Computed values

Q: What does r²SCAN+rVV10 give for the band of the symmetric C-H stretch of CH3 bonded to N (4 modes per cell) at the reacting site after the step O-H* + SiMe2(NMe2)2 → O-SiMe(NMe2)2* + CH4 on OH-terminated α-cristobalite SiO2(101) with 4.9 single Si-OH groups per nm² (computational cell 1.6 nm² in area) (remark: such values missed their lab check in r2SCAN+rVV10; the product may have lower forms)?
A: The harmonic wavenumber of the lowest mode in the band is 2948 cm^-1, the harmonic wavenumber of the highest mode in the band is 2981 cm^-1, the harmonic vibrational wavenumber for light polarised along the surface normal is 2956 cm^-1 and the ν̃_harm for in-plane polarised light is 2963 cm^-1.

Task: estimate the r²SCAN+rVV10 result for the band of the rock of GeH3 bonded to Ge (2 modes per cell) at the reacting site before the step GeH3* → GeH* + H2(g) (at two bonded surface atoms (Ge-GeH3 and Ge-H)) on H-terminated Si(110) (apart from the reaction site) (computational cell 1.3 nm² in area).
Answer: harmonic wavenumber of the lowest mode in the band 466 cm^-1 and harmonic wavenumber of the highest mode in the band 477 cm^-1

Task: estimate the r²SCAN+rVV10 result for the band of the antisymmetric deformation of CH3 bonded to Si (4 modes per cell) at the reacting site after the step N-H* + SiMe3Cl → N-SiMe2Cl* + CH4 on β-phase Si3N4 (0001) surface with areal densities of 6.0 NH2/nm² and 6.0 NH/nm² (computational cell 1.5 nm² in area) (remark: such values missed their lab check in r2SCAN+rVV10; the product may have lower forms).
Answer: harmonic wavenumber of the lowest mode in the band 1434 cm^-1 and harmonic wavenumber of the highest mode in the band 1451 cm^-1